Computed values

r2SCAN meta-GGA run on MnFe6Co (space group R-3m) finished: largest local moment = 3.44 Bohr magnetons, μ_0M = 2.61 T, abs((N_↑ − N_↓)/(N_↑ + N_↓)) at E_F = 44 %, energy of the lowest non-ferromagnetic order relative to the ferromagnetic state = 45 meV per magnetic atom
r2SCAN+rVV10 run on AuCs3Na (space group Cmcm) finished: E_f = -0.10 eV atom⁻¹
r2SCAN meta-GGA run on Ga2Y (space group P6/mmm) finished: net magnetic moment μ = 0.00 Bohr magnetons per atom
r2SCAN meta-GGA run on GaN2Y3 (space group P63/mmc) finished: volumetric mass density = 5.59 g cm⁻³, formation energy ΔE_cp relative to the most competing phases = 117 meV/atom, E_coh = 5.57 eV atom⁻¹, total density of states (TDOS) at E_F = 0.33 per eV per atom
r2SCAN meta-GGA run on Pr4MgNi (space group F-43m) finished: shear modulus G = 18 GPa, Young modulus = 48 GPa
HSE06 hybrid DFT run on Ge16O47TeTi8 (space group P1) finished: cell volume per atom = 13.1 Å^3/atom
r2SCANh run on NiPb26S27 (space group R3m) finished: calculated band gap = 1.02 eV
HSE06 hybrid DFT run on RbBa2HfTaO7 (space group P4/mmm) finished: calculated band gap = 2.67 eV